Simulation summary

[PBEsol on r2SCAN geometries] an extra Al atom in amorphous Ge2As3Se5, Fermi level at mid-gap (remark: not checked against measurements; a learned potential made the glass; the guest binds to a flaw of the glass in some cells): preferred charge state = 1 e
[B3LYP-D4/C-PCM] the transition state in the aqueous cleavage of the Ge-Si bond of GeH(SiH3)(OH)-SiH3 (a cluster model of SiGe) by HF with H3O⁺, 3 further explicit waters, etchant at 1 mol/L, its parts already together, direct path with no adduct; at this point: Ge-F forms, Ge-Si breaks and 3 H transfers: germanium–silicon separation along the bond to the leaving group = 3.285 angstrom, imaginary-mode frequency ν_i (magnitude) = 258 cm⁻¹, incipient Ge–F bond length = 1.815 angstrom, angle of the bond being formed to the leaving-group bond = 165 deg
[ωB97M-V/C-PCM//B3LYP-D4] the aqueous cleavage of the Si-Si bond of SiF3-Si(SiH3)2GeH3 (a cluster model of SiGe) by OH⁻, 3 further explicit waters, etchant at 1 mol/L, associative path (remark: this method missed its lab check): product-complex free energy at 25 °C, referenced to the free reactants = -165.4 kJ/mol
[DFT (r2SCAN)] GaN (P63mc) at a doping level of 1.2×10²¹ cm⁻³ (2.78% substitution of Ga by Al), periodic dopants in charge state q = 0, undoped lattice parameters from r2SCAN, w/o SOC (remark: not checked against measurements): VBM energy of the doped crystal relative to the pristine VBM, after alignment at the host cores = -0.019 eV, valence-band-edge spectral weight after doping = 99 %, Al share of the VB edge = 0.2 %, energy shift of the bottom of the conduction band on doping, with the cores of the host atoms lined up = 0.026 eV, remaining spectral weight at the bottom of the conduction band = 100 %, Al share of the CB edge = 0.5 %